Simulation summary

When Rb₂CdCrCl₆ (space group I4/mmm) is calculated with r2SCAN + spin-orbit coupling, the magneto-crystalline anisotropy energy density K_MCA is 0.20 MJ/m³, the E_MAE is 0.34 meV per magnetic atom and the magnetic polarization J (spin only) is 0.18 T. We ran HSE06 on Li₅Co₂MnO₈ (space group P1) and found that its max. abs. magnetic moment per Mn atom (within atomic spheres) is 2.58 Bohr magnetons and its max. abs. magnetic moment per Co atom (within atomic spheres) is 0.95 Bohr magnetons. When B11 TiAu (space group P4/nmm) is calculated with r²SCAN, the absorption cross section per unit volume of a small sphere in water from 400 to 700 nm is 13 μm²/μm³ and the absorption cross section per unit volume of a small sphere in water from 700 to 1350 nm is 4.1 μm²/μm³. We ran HSE06 on EuNi₂V₂O₈ (space group R-3) and found that its calculated smallest valence-to-conduction band separation at the same k-point is 1.75 eV.